First-principles data

At the PET-OMAD-S (machine-learned potential) level, IrSc6Sb2 in P-62m, hexagonal shows a bulk modulus of 79 GPa.

According to r2SCAN+rVV10, the Al2Ni2PtRu(110) surface in P4mm, tetragonal (3.9 Å thick) has a density of states within about 0.2 eV of the Fermi level of 0.785 states/eV per atom.

According to HSE12, the chromium antimony trisulfide(001) surface in Pnma, orthorhombic (18.8 Å thick) has an electron affinity of 3.97 eV.

According to LDA, the (010) surface of Ru2CuAl3 in Cmmm (18.7 Å film) has a work function of 5.00 eV.